Computed values

According to HSE06 on r2SCAN+rVV10 geometries, the 180° domain wall on (100) in polar orthorhombic (Pca21) Hf0.5Zr0.5O2 (with the tetragonal pattern kept and the polar layers shifted by half a cell, cations ordered in planes that alternate along c) (remark: not checked against measurements; no true barrier, as the top lies below an end in this method) has a barrier to translate the whole wall by one step with each O remaining in its original cation tetrahedron of -5.9 mJ/m². According to RPBE//rev-vdW-DF2, CH₃CHCH* → CH₃CCH* + H* on the Al-terminated Al₃Ti(110) surface has an activation energy (E_a) relative to the adsorbed reactant state of 0.90 eV. According to PBE0-D3(BJ)/SMD//B3LYP-D4, Si–O bond cleavage in Si(OSiH₃)₃-OH (a cluster model of SiO₂) by HCl in aqueous solution (3 extra explicit H2O, [preassociated etchant] = 1 M, direct route, no adduct) (remark: this method missed its lab check; the change with temperature is unreliable) has a base-10 logarithm of the per-bond Eyring rate in s⁻¹ at 80 °C and a pre-associated etchant concentration of 1 mol L⁻¹ of -1.4. According to PBEsol ΔSCF on r2SCAN+rVV10 geometries, a surface N atom (bonded to 2 H and Al, and to Hf of the adsorbate; 0.1 Å above the adsorbate-free surface's top heavy atom; one of 2 alike) beside intact adsorbed HfCl4 on (NH₂ + H)/AlN(10-10) (one Al-NH₂ bond per top Al, one N-H bond per top N) (adsorbed at an areal density of 1.08/nm²) (remark: its lab check passed, but had no case like this) has a binding energy E_b of the nitrogen 1s level with respect to the vacuum level of the surface without adsorbates (calibrated to one measured line) of 402.59 eV and a ΔBE(N 1s) vs. the substrate peak of 1.65 eV. At the HSE06+rVV10 on r2SCAN+rVV10 geometries level, one K atom on free-standing monolayer 1H-WS2 with a vacancy of one W and three of its S neighbours (cut from the upper face) (remark: the same calculation in r2SCAN+rVV10 missed its lab check) shows an E_ads at the most favorable site, referenced to the isolated atom, positive for binding of 2.81 eV, a ΔE_TS for atom permeation, referenced to the gas-phase atom of 0.51 eV, a most favorable site energy, adatom on the perfect sheet as reference of -1.41 eV and an energy at the through-sheet saddle point with respect to an adatom on the defect-free sheet of 1.91 eV. At the LAK level, CaNi4Sn2 (I4/mcm) (r2SCAN structure) shows a Fermi velocity averaged over the Fermi surface of 3.86 ×10⁵ m/s. According to r2SCAN+rVV10, one Kr atom in low-density amorphous SiO₂ (lowest-energy solute site in one amorphous cell, centred 3.42 Å from the nearest atom of the solute-free host, minimum solute–host separation r(Kr–O) = 3.44 Å) (remark: not checked against measurements; the glass is a bond-switching model) has a gas insertion energy E_ins (w.r.t. the free gas, negative for binding) of -0.25 eV and a ZPE correction to E_sol of 0.01 eV. According to optB88-vdW//rev-vdW-DF2, the reaction Ru(EtCp)2* + H* → Ru(EtCp)* + EtCpH* on Ru/Si-terminated CsCl-type RuSi(110) (EtCpH: 1-ethylcyclopentadiene) (remark: this method puts whole depositions too far uphill) has a ΔE of reaction with adsorbates at infinite separation of -0.94 eV. At the HSE level, a vacancy of C next to interstitial H in C (Fd-3m) (charge -1, spin 1, about C3v symmetry, nucleus: C with 3 C at 1.49 to 1.50 Å, with the most spin, mean of 3 alike) shows a ¹³C Fermi contact term a of 116 MHz, a dipolar part of the ¹³C hyperfine interaction, (A∥ − A_iso)/2 of 27.6 MHz, a N↑ − N↓ in the atom's Voronoi cell of 0.491 electrons, a s-orbital spin population in the atom's PAW sphere of 0.041 electrons and a N_p↑ − N_p↓ in the atom's PAW sphere of 0.304 electrons. According to rev-vdW-DF2, Si₂H₆ adsorbed on the Cu(111) surface (remark: an adsorbate has partly split) has a ΔE_ZPE,ads of -0.03 eV, a q_ads (Bader) of 0.01 e, a change in work function due to adsorption of one adsorbate per 0.9 nm² of -0.25 eV and an ω_max of the adsorbate (harmonic) of 2114 cm^-1. According to r²SCAN, fluorine incorporated in place of oxygen in an amorphous oxide of In, Ga and Zn in the atomic ratio 1:2:1 (O site with initial bond lengths O–Ga 1.95 and 1.98 Å, O–Zn 2.03 Å, O–In 2.16 Å, Fermi level at the CBM, chemical potentials from ½F₂ and ½O₂) (remark: a learned potential made the glass; not checked against measurements; one site in one model; in a larger cell the conduction band may take its electrons; the ion has left its site, so it's more like an interstitial near a neutral vacancy) has a formation energy in charge state -1 of 0.84 eV. According to r2SCAN-D4/SMD//B3LYP-D4, the aqueous cleavage of the Si-O bond of Si(CH3)3-OSi(OH)3 (a cluster model of a silylated oxide or low-k film) by water (helped by NH3) (1 M etchant, +3 explicit H2O, direct reaction, no adduct formed) (remark: this method missed its lab check) has a Gibbs free energy barrier at 25 °C (largest rise from the reactants or any preceding minimum) of 82.2 kJ/mol and a common logarithm of the transition-state theory (TST) rate per bond per second in 1 molar etchant at 25 °C of -1.6. At the scalar-relativistic r2SCAN level, an isolated pair of neutral Br and Te atoms (lowest electronic state found) shows a highest occupied one-electron energy level at an internuclear separation of 2.2 Å of -5.09 eV and a highest occupied one-electron energy level at an internuclear separation of 2.4 Å of -5.42 eV. According to PBE0-D3(BJ)//ωB97X-D3(BJ), the gas-phase dissociative ionization e⁻ + Al(NEt2) → Al⁺ + NEt2 + 2 e⁻ (remark: not checked against measurements) has a thermodynamic threshold (T = 0 K) of 9.64 eV. At the GGA-PBEsol level, substitutional chlorine on the aluminum site in Al3 Os2 (I4/mmm, no. 139) (the 4e Al site) (remark: not checked against measurements) shows a formation energy above that of the most favorable Cl site, at the Os-rich extreme where the formation energy of a native defect falls to zero of 0.00 eV, a formation energy above that of the most favorable Cl site, at the Al-rich extreme where the formation energy of a native defect falls to zero of 0.71 eV and a ΔE_f relative to the most stable Cl site (midpoint chemical potentials) of 0.00 eV. According to PBEsol + Boltzmann transport with a constant mean free path, Heusler Ni₂ZrGa (Fm-3m, No. 225) (r2SCAN-optimized geometry) (remark: the same calculation in r2SCAN missed its lab check; the lattice has imaginary phonons at 295 K in one or more functionals; the mean Hall coefficient's sign depends on the scattering that is assumed) has an initial slope dρ_H/dB of the ordinary Hall resistivity at 295 K (negative if electron-like) of -0.085 ×10⁻¹⁰ m³/C. According to r2SCAN on HSE06 geometries, a nickel-on-hafnium substitution (Ni_Hf) in monoclinic hafnia (charge +2, spin 1, about C1 symmetry, nucleus: O with 1 Ni at 2.01 Å and 3 Hf at 2.19 to 2.58 Å, 2.96 Å from the atom with the most spin) (remark: a lower, rearranged state exists) has a nuclear quadrupole coupling constant of ¹⁷O of -5.18 MHz and a N↑ − N↓ in the atom's Voronoi cell of 0.097 electrons. According to rev-vdW-DF2, Te adatom on free-standing monolayer 2H-WTe₂ (remark: not checked against measurements) has a binding energy of the free neutral atom to the sheet (positive if bound) of 1.45 eV. At the RPBE ΔSCF on r2SCAN+rVV10 geometries level, a Cl atom (in ClMoO; bonded to Mo, and to Mo of the surface) of reacted MoOCl4 (split into ClMoO (on Mo) and 3 × Cl (on Mo)) on clean (110) surface of molybdenum (adsorbed at an areal density of 0.89/nm²) (remark: not checked against measurements; other products may be lower) shows a Cl 2p3/2 binding energy shift relative to Cl bonded to Mo in gas-phase MoOCl₄ (work function of the adsorbate-free surface added) of -2.35 eV. At the GGA-PBEsol level, Pca21-phase Hf₀.₅Zr₀.₅O₂ with V on 12.5% and vacancies on 3.12% of the cation sites, the vacancies compensating the dopant charge (mechanically free, single SQS configuration Zr₁₄Hf₁₃V₄O₆₄, uniform polarization flip, spacer layers turn polar and polar layers turn into spacers) (remark: the same calculation in r2SCAN+rVV10 missed its lab check; real films switch at far lower fields) shows an intrinsic switching field from the maximum slope of the energy path, forward of 9.6 MV/cm and a backward-switching intrinsic E_c, from the steepest gradient of the energy–polarization path of 8.5 MV/cm. According to ωB97X-D3(BJ), gaseous WF4Cl2⁺ (doublet, cation of: dichlorotetrafluorotungsten) has a shortest W–F bond length (central atom to ligand) of 1.796 Å, a longest W–F distance from the central atom to a ligand of 1.810 Å, a center-to-ligand W-Cl separation of 2.358 Å, a Cl–W–Cl angle of 66 degrees, a min ∠Cl-W-F of 91 degrees and a widest Cl–W–F angle of 157 degrees. At the HISS level, a regular O atom near the interface of amorphous HfO2 on amorphous InGaZnO4 (4.1 Å into the amorphous InGaZnO4 from interface 2, total charge +1, reaction: O-H → H on another O, sought towards the channel's middle) (remark: one path at one site in one model; the end is hardly a minimum; the products have a lower arrangement; not checked against measurements) shows an activation energy for the reverse reaction, E_a,r of 0.02 eV and a ΔE_rxn of 0.68 eV. According to LAK on r2SCAN geometries, an O atom (bonded to 1 In, 1 Ga and 2 Zn; 3.92 Å from the defect) at interstitial H (charge -1; as a hydroxyl; nearest metals Ga at 2.5 Å, In at 2.8 Å, Zn at 2.8 Å, Zn at 3.2 Å and Ga at 3.3 Å) in amorphous In-Ga-Zn oxide (In:Ga:Zn = 3:1:2) (remark: such values missed their lab check; a learned potential made the glass; it may ionize in a larger cell; metals trap two of the electrons, and in HSE06 such forms are almost never as stable as charge +1) has a NQCC C_Q for ¹⁷O of 1.73 MHz. According to PBE0-D3(BJ)/SMD//B3LYP-D4, the aqueous etch step in which H₃PO₄ breaks the Si-O bond in borosilicate glass modeled as the cluster SiF₃-OB(OH)₃⁻ (3 added explicit waters, c(etchant) = 1 mol/L, along the associative path) (remark: this method missed its lab check) has a Gibbs free energy barrier at 25 °C (largest rise from the reactants or any preceding minimum) of 29.6 kJ/mol and a common logarithm of the transition-state theory (TST) rate per bond per second in 1 molar etchant at 25 °C of 7.6. At the scalar-relativistic LDA level, a two-atom system of uncharged Nb and Bi in free space (lowest-energy electronic solution found, vs. two non-interacting atoms) (remark: not checked against measurements; lacks spin-orbit coupling, which matters here) shows an interatomic potential at 1.8 Å of 8.841 eV, an interatomic potential at 2 Å of 1.219 eV, an interatomic potential at 2.2 Å of -2.292 eV and an interatomic potential at 2.4 Å of -3.489 eV. According to PBE0-D3(BJ)/SMD//B3LYP-D4, the aqueous-phase scission of the Si-O linkage by H₂PO₄⁻ in the Si(CH₃)(OH)₂-OSiH₃ cluster representing an organosilicate low-κ dielectric (3 added explicit waters, c(etchant) = 1 mol/L, along the associative path) (remark: this method missed its lab check; the change with temperature is unreliable) has a common logarithm of the transition-state theory (TST) rate per bond per second in 1 molar etchant at 80 °C of 1.1 and a common logarithm of the transition-state theory (TST) rate per bond per second in 1 molar etchant at 160 °C of 1.5. At the harmonic transition-state theory on rev-vdW-DF2 level, the surface reaction AlH(CH₃)₂Cl_ads → AlH(CH₃)Cl_ads + CH₃_ads at the Al-terminated (001) surface of θ-CuAl₂ (remark: this method missed its lab check on barriers) shows a log10 of the backward rate constant in site⁻¹ s⁻¹ at 300 °C and unit coverages of 7.0. At the rev-vdW-DF2 level, adsorbed TiBr₄ on N/Ti-terminated TiN(100) (remark: this method missed its lab check on binding energies) shows a harmonic-oscillator adsorption free energy at 10 Pa, 200 °C of -2.35 eV, a harmonic-oscillator adsorption free energy at 10 Pa, 300 °C of -2.07 eV and a harmonic-oscillator adsorption free energy at 10 Pa, 400 °C of -1.79 eV. According to rev-vdW-DF2//r2SCAN+rVV10, the reaction Sc(NMe2)2* + F* → Sc vacancy + ScF(NMe2)2(g) at a top Sc atom (originally bonded to 5 F) on ScF₃(100) at its fivefold site (surface area of 1.62 nm² per cell) (remark: not checked against measurements; a state may be metastable; the vacancy's form may be peculiar to r2SCAN+rVV10) has an energy change on desorption of the etch product of 4.79 eV. According to LAK on r2SCAN geometries, a Ga atom (bonded to 5 O; 3.87 Å from the defect) at an O vacancy holding one H (charge -1; as H on metal; the missing O was bonded to 1 In, 1 Ga and 2 Zn; nearest metals Zn at 1.9 Å, Ga at 1.9 Å, In at 2.3 Å, Zn at 2.4 Å and Ga at 3.5 Å) in reduced-density amorphous InGaZnO₄ (ρ = 5.53 g cm⁻³) (remark: such values missed their lab check; a learned potential made the glass; it may ionize in a larger cell; metals trap two of the electrons, and in HSE06 such forms are almost never as stable as charge +1; the sign means little, as η is near 1) has a ⁷¹Ga quadrupolar coupling constant C_Q of 15.0 MHz. At the LC-ωPBE-D3(BJ)/SMD//B3LYP-D4 level, the aqueous cleavage of the Si-N bond of Si(NH2)3-NH2 (a cluster model of silicon nitride) by OH⁻ with N(CH3)4⁺ (3 further explicit waters, etchant at 1 mol/L, its parts already together, associative path) (remark: this method missed its lab check; ωB97M-V's Si-N barriers are far below those from measured etch rates) shows a Gibbs free energy barrier at 25 °C (largest rise from the reactants or any preceding minimum) of 71.3 kJ/mol and a base-10 logarithm of the per-bond Eyring rate in s⁻¹ at 25 °C and a pre-associated etchant concentration of 1 mol L⁻¹ of 0.3. According to HSE06 on r2SCAN geometries, an O atom (bonded to 2 In and 1 Zn; 2.73 Å from the defect) at an O vacancy (charge +2; the missing O was bonded to 3 In and 1 Zn; nearest metals In at 2.2 Å, In at 2.2 Å, In at 2.4 Å, Zn at 2.9 Å and In at 3.6 Å) in amorphous 2:1:1 indium-gallium-zinc oxide (remark: such values missed their lab check; a learned potential made the glass; includes a lasting rearrangement of the glass) has a NQCC C_Q for ¹⁷O of 3.54 MHz.